Simulation summary

According to mBEEF, Ag2ScY3(1 0 1) surface in P4/mmm, No. 123 (17.0 Å thin film) (remark: doubtful: it includes the strain energy of another functional's geometry) has a γ_surf of 1.1 J/m^2.

At the HSE06 level, Ag_{Ru} (site 2 of 3) in Ni3Ru5 in P-6m2, No. 187 (doped with 20% silver) shows a density of states within about 0.4 eV of the Fermi energy of 0.748 states/eV per atom.